Sn$_{2}$ZnNa$_{6}$ in C2/m, #12, +3.6% biaxial strain in the (010) plane, other dimensions held
functional: PET-OMat-S (machine-learned potential)
strain energy: 8.065 meV atom⁻¹
mean biaxial stress (tension positive): 1.163 GPa

MoTi$_{4}$C$_{5}$ in R-3m, #166, +1.5% uniaxial strain along [0001], other dimensions held
functional: GGA-PBE
average nearest-neighbor distance ⟨d$_{NN}$⟩: 2.174 Å
minimum first-shell distance around Mo: 2.185 Å
d$_{max}$ from Mo to its first coordination shell: 2.185 Å

trigonal ordered GaTe₀.₂₅Se₀.₂₅S₀.₅ in P3m1
functional: optB86b-vdW
formation energy: -0.55 eV atom⁻¹

2H-stannic sulfide
functional: optB88-vdW
volume per atom: 23.4 Å^3/atom